{"compound": "Si0.5Ge0.5(100), with OH on each dimer's Si and H on its Ge, on alternate sides of the row versus amorphous SiO2 with 4.1 OH per nm²", "system": "initial uptake of Mo(CO)6 with no inhibitor, precursor at 10 Pa", "method": "transition-state theory on optB88-vdW//r2SCAN+rVV10 (no better than guessing on published processes)", "remark": "r2SCAN+rVV10 missed its lab check on sticking probabilities; first steps on ideal surfaces, not a film's selectivity; one patch of a glass that a learned potential made; the slab has a lower form; this approach missed its lab check on selectivity", "log10(r(hydroxylated SiGe)/r(SiO₂)) at 150 °C": -4.7, "log10(r(hydroxylated SiGe)/r(SiO₂)) at 250 °C": -3.8, "log10(r(hydroxylated SiGe)/r(SiO₂)) at 350 °C": -3.1}